Ca3Sb2P (P6_3)
functional: DFT (PBEsol)
calculated band gap: 0.00 eV